First-principles data

AK13 run on CaWO4 (C2/c), Re substituting for W, 1 in 4 finished: net spin magnetisation per cell = 1 μ_B, maximum atom-resolved spin moment = 0.760 μ_B
r2SCAN+D3(BJ) run on YPdBC (P4/nmm, tetragonal), (100) face, 5.6 Å thick finished: density of states within about 0.2 eV of the Fermi energy = 0.318 states/eV per atom